A Bi$_\text{Ge}$-Si$_\text{Ge}$ pair in germanium (at the experimental lattice parameters, charge state +1, C_3v symmetry) was studied in HSE, where its average Si–Ge bond length (3 bonds of the defect Si, 64-site supercell, single k-point) equals 2.389 angstrom.